Simulation summary

* Sc$_4$AlSeS$_2$ (space group P2/m, monoclinic): LDA (remark: doubtful: it includes the strain energy of another functional's geometry) formation energy -1.50 eV per atom
* YWO$_4$ (space group I4$_1$/a, tetragonal): PBEsol formation energy -2.72 eV per atom
* Mo3Rh4Co (space group Cmm2): MACE-MPA-0 (machine-learned potential) formation energy -0.04 eV per atom
* Ta$_2$MoS$_4$Se$_2$ (space group P$\bar{6}$m2, hexagonal): r2SCAN+rVV10 density of states within about 0.2 eV of the Fermi level 0.573 states/eV per atom
* K2Zn2STeSe (space group Cm), on the lattice of K2Cd2STeSe: PBEsol mean distance to the nearest neighbour 2.648 Å, mean distance from the Zn site to its 4 nearest neighbours 2.578 Å
* Fr2KAlCl6 (space group Fm-3m): HSE06 theoretical band gap 5.90 eV
* Y$_2$ScInN$_4$ (space group Pmm2, orthorhombic): PBEsol mean electron effective mass 0.26 electron masses
* Ta2W3Ru4 (space group P-3m1): PBEsol lowest optical phonon at the zone centre (negative if imaginary) 55.84 cm⁻¹